First-principles data

InGaZnO$_4$ quenched into the amorphous state at 3 K ps⁻¹, Ga atom (with a share of the trapped electrons; neighbours O at 1.86, 1.90 and 1.97 Å; nearest metal In at 2.72 Å; 3.58 Å from the defect) at interstitial H (charge -1; as a hydroxyl; nearest metals Ga at 2.6 Å, Ga at 2.6 Å, Zn at 3.1 Å, Zn at 3.1 Å and Zn at 3.2 Å) by r²SCAN (remark: a learned potential made the glass; metals trap two of the electrons, and in HSE06 such forms are almost never as stable as charge +1; includes a lasting rearrangement of the glass) → gain of s electrons in the atom's sphere (relative to the same atom without the defect) 0.10